single Bi adatom at a square-microfacet (A-type) step on the Cu(111) surface by transition-state theory on r²SCAN+rVV10 (remark: this method missed its lab check on barriers) -> per-path rate constant for hopping along the foot of the step at 25 °C 6.9e+07 s⁻¹, per-path rate constant for hopping along the foot of the step at 100 °C 5.2e+08 s⁻¹, per-path rate constant for hopping along the foot of the step at 250 °C 5.2e+09 s⁻¹, per-path rate constant for hopping along the foot of the step at 400 °C 1.9e+10 s⁻¹
a single Mn adatom at a close-packed step of Al(100) by transition-state theory on RPBE with r²SCAN+rVV10's prefactor (remark: the same calculation in r2SCAN+rVV10 missed its lab check on barriers; the adatom is metastable, as it's lower once it enters or rearranges the surface) -> per-path rate constant for hopping along the foot of the step at 25 °C 3.2e+06 s⁻¹, per-path rate constant for hopping along the foot of the step at 100 °C 5.3e+07 s⁻¹, per-path rate constant for hopping along the foot of the step at 250 °C 1.3e+09 s⁻¹, per-path rate constant for hopping along the foot of the step at 400 °C 7.7e+09 s⁻¹
single Sn adatom at a square-microfacet (A-type) step on the Pt(111) surface by transition-state theory on r²SCAN+rVV10 with PBEsol's prefactor (remark: this method missed its lab check on barriers; the slab's magnetism may be an artefact) -> per-path rate constant for hopping along the foot of the step at 25 °C 32000 s⁻¹, per-path rate constant for hopping along the foot of the step at 100 °C 1.3e+06 s⁻¹, per-path rate constant for hopping along the foot of the step at 250 °C 8.4e+07 s⁻¹, per-path rate constant for hopping along the foot of the step at 400 °C 8.6e+08 s⁻¹
single Fe adatom at a square-microfacet (A-type) step on the Co(0001) surface by transition-state theory on RPBE (remark: the same calculation in r2SCAN+rVV10 missed its lab check on barriers) -> per-path rate constant for hopping along the foot of the step at 25 °C 8.5e+07 s⁻¹, per-path rate constant for hopping along the foot of the step at 100 °C 6.8e+08 s⁻¹, per-path rate constant for hopping along the foot of the step at 250 °C 7.2e+09 s⁻¹, per-path rate constant for hopping along the foot of the step at 400 °C 2.7e+10 s⁻¹
a single Bi adatom at an A step (with a square microfacet) of Ir(111) by transition-state theory on r²SCAN+rVV10 (remark: this method missed its lab check on barriers) -> per-path rate constant for hopping along the foot of the step at 25 °C 140 s⁻¹, per-path rate constant for hopping along the foot of the step at 100 °C 15000 s⁻¹, per-path rate constant for hopping along the foot of the step at 250 °C 3.3e+06 s⁻¹, per-path rate constant for hopping along the foot of the step at 400 °C 6.4e+07 s⁻¹